DFT results

[DFT-PBEsol] TaCo2B (space group P21/c): bulk modulus = 300 GPa
[DFT-HSE06] CrTi₃CN (space group Amm2, No. 38), spins parallel: magnetic moment = 0.16 μ_B/atom